{"formula": "adsorbed cyclo-CCCH₂CHCHCCH₂CH on the (211) surface of rhodium", "xc": "RPBE//rev-vdW-DF2", "remark": "the same calculation in rev-vdW-DF2 missed its lab check", "formation energy (against CH4(g) and H2(g)) [eV]": 11.00}
{"formula": "CH2CC adsorbed on Ru/Si-terminated CsCl-type RuSi(110)", "xc": "optB88-vdW//rev-vdW-DF2", "remark": "the same calculation in rev-vdW-DF2 missed its lab check", "formation energy (against CH4(g) and H2(g)) [eV]": 4.25}
{"formula": "substitutional nitrogen impurity (N_O) in an amorphous oxide of In and Zn in the atomic ratio 5:1", "case": "on a threefold O site with In neighbors at 2.06, 2.13 and 2.24 Å in the pristine host, Fermi energy at the conduction band edge, with respect to ½N₂ and ½O₂", "xc": "DD-PBE0", "remark": "a learned potential made the glass; not checked against measurements, and a related check on crystals missed; one site in one model", "formation energy (charge -1) [eV]": 4.28}
{"formula": "MeCp adsorbed on Ir(111) precovered with 5.6 CO per nm²", "case": "slab cell with a surface area of 1.61 nm²", "xc": "rev-vdW-DF2", "remark": "this method missed its lab check on clean surfaces", "formation energy (against CH4(g) and H2(g)) [eV]": 4.43}
{"formula": "adsorbed SiOC(CH₃)(CHC(CH₃)(O)) on Ru(0001)", "xc": "rev-vdW-DF2", "remark": "this method missed its lab check; some starts fell apart, so it may be short-lived", "formation energy (against CH4(g), H2O(g), SiH4(g) and H2(g)) [eV]": 2.40}
{"formula": "SiH₂OC(CH₃)(CHC(CH₃)(O)) adsorbed on the Si termination of PtSi(011) (unit cell with b < a < c)", "xc": "RPBE//rev-vdW-DF2", "remark": "the same calculation in rev-vdW-DF2 missed its lab check; some starts fell apart, so it may be short-lived", "formation energy (against CH4(g), H2O(g), SiH4(g) and H2(g)) [eV]": 4.98}
{"formula": "atomic H adsorbed on Al/Ni-terminated NiAl(110) precovered with 6.4 CN per nm²", "case": "slab cell with a surface area of 0.94 nm²", "xc": "optB88-vdW//rev-vdW-DF2", "remark": "the same calculation in rev-vdW-DF2 missed its lab check on clean surfaces", "formation energy (against H2(g)) [eV]": -0.06, "change in adsorption energy from the clean surface (positive if weaker) [eV]": 0.19}
{"formula": "O interstitial in amorphous Ga-Zn-O (Ga:Zn = 2:1)", "case": "at a site where it rests at charge 0 as a peroxide ion, with O bonded to Ga at 1.89 Å, Zn at 2.10 Å, and O bonded to Ga at 1.95 Å, Zn at 2.16 Å, Zn at 2.22 Å, Fermi level at the conduction band minimum, against ½O2", "xc": "DD-PBE0", "remark": "a learned potential made the glass; not checked against measurements, and a related check on crystals missed; one site in one model; includes a lasting rearrangement of the glass", "formation energy (charge 0) [eV]": 1.03, "formation energy (charge -2) [eV]": -3.50}
{"formula": "MoCp adsorbed on Mo(110) precovered with 10.7 O per nm²", "case": "slab cell with a surface area of 1.12 nm²", "xc": "optB88-vdW//rev-vdW-DF2", "remark": "the same calculation in rev-vdW-DF2 missed its lab check on clean surfaces; the layer has a lower arrangement that the search missed", "formation energy (against Mo(s), CH4(g) and H2(g)) [eV]": 4.74}
{"formula": "CCCCC surface species on a TaSi₂(10-12) slab with silicon termination", "xc": "rev-vdW-DF2", "remark": "this method missed its lab check", "formation energy (against CH4(g) and H2(g)) [eV]": 7.83}
{"formula": "interstitial N₂ molecule in amorphous In-Ga-Zn oxide (In:Ga:Zn = 4:1:1)", "case": "void-adjacent site where it sits as molecular N₂ in charge state 0, neither N bonded to a metal, EF at the CBM, relative to N₂ gas", "xc": "DFT-HSE06", "remark": "a learned potential made the glass; not checked against measurements; without dispersion; one site in one model", "formation energy (charge 0) [eV]": 1.47}
{"formula": "Ta(HBr)(NH)Br4 adsorbed on N-terminated ε-TaN(10-11)", "xc": "RPBE//rev-vdW-DF2", "remark": "the same calculation in rev-vdW-DF2 missed its lab check; some starts fell apart, so it may be short-lived", "formation energy (against Ta(s), HBr(g), NH3(g) and H2(g)) [eV]": -4.22}
{"formula": "CH₂C adsorbed on the W(110) surface", "xc": "RPBE//rev-vdW-DF2", "remark": "the same calculation in rev-vdW-DF2 missed its lab check", "formation energy (against CH4(g) and H2(g)) [eV]": 1.80}
{"formula": "O interstitial in amorphous In-Zn-O (In:Zn = 1:5)", "case": "at a site where it rests at charge 0 as a peroxide ion, with O bonded to In at 2.16 Å, In at 2.21 Å, and O bonded to Zn at 1.97 Å, Zn at 2.00 Å, Fermi level at the conduction band minimum, against ½O2", "xc": "DFT-r2SCAN", "remark": "a learned potential made the glass; not checked against measurements, and a related check on crystals missed; one site in one model", "formation energy (charge 0) [eV]": 0.54, "formation energy (charge -2) [eV]": -0.70}
{"formula": "SiHOH(ads) on the mixed Mo–Si termination of tetragonal MoSi₂(110)", "xc": "rev-vdW-DF2", "remark": "this method missed its lab check", "formation energy (against H2O(g), SiH4(g) and H2(g)) [eV]": -1.76}
{"formula": "H interstitial in low-density amorphous InGaZnO₄ (5.24 g/cm³)", "case": "mean over 6 sites with 1 Ga around the site, Fermi level at the conduction band minimum, against ½H2", "xc": "DFT-HSE06", "remark": "a learned potential made the glass; not checked against measurements", "formation energy (charge -1, counting only the hydride at -1) [eV]": 0.91}